TiRbI₃ [#1] by r²SCAN+U+rVV10 -> electron effective mass along a direction 2° from [100] 37 m_0
AuNa₃S₂ [#167] by r²SCAN -> in-plane electron effective mass m*ab 1.7 m_0, electron effective mass along c 0.19 m_0
NbAsO₄ [#33] by r²SCAN -> effective electron mass in the b direction 2.2 m_0, electron effective mass along a 5.9 m_0, electron effective mass along c 23 m_0
C₂₀H₂₂CuO₄ [#2] by r²SCAN+rVV10 -> electron effective mass at 4° from [11̄0] 32 m_0
Mn2FeTa6O18 [C2/m] by r²SCAN+U -> electron effective mass at 2° from [101̄] 1.1 m_0, effective electron mass in the b direction 3.6 m_0, electron effective mass me* at 22° from the (001) normal 3.7 m_0
YGeS₃ [#14] by r²SCAN -> electron effective mass at 5° from [101̄] 0.90 m_0, effective electron mass in the b direction 3.0 m_0, effective mass of electrons at an angle of 26° to the normal of the (100) plane 5.0 m_0
C₆H₁₂N₂O₆P₂Zn₂ [#14] by r²SCAN+rVV10 -> conduction-band effective mass along the [101̄] axis 1.1 m_0, effective electron mass in the b direction 3.0 m_0, effective mass of electrons at an angle of 24° to the normal of the (100) plane 5.0 m_0
AgKIBr₆ [#1] by r²SCAN+rVV10 -> conduction-band effective mass along the [11̄0] axis 0.19 m_0, electron effective mass at 24° from [110] 31 m_0, electron effective mass me* at 13° from the (001) normal 38 m_0
HfNa₂S₃ [#12] by r²SCAN -> electron effective mass at 9° from [101] 0.57 m_0, effective electron mass in the b direction 0.71 m_0, electron effective mass at 6° from [101̄] 1.4 m_0
TaCa₂Li₃O₆ [#12] by r²SCAN -> effective mass of electrons at an angle of 5° to the normal of the (100) plane 1.5 m_0, effective electron mass in the b direction 1.8 m_0, me* (5° from [001]) 2.0 m_0
IrMgBa₃O₆ [#167] by r²SCAN -> in-plane electron effective mass m*ab 14 m_0, electron effective mass along c 2.5 m_0
Ba2PN3 [Cmce] by r²SCAN -> electron effective mass along c 0.52 m_0, electron effective mass along a 0.93 m_0, effective electron mass in the b direction 5.2 m_0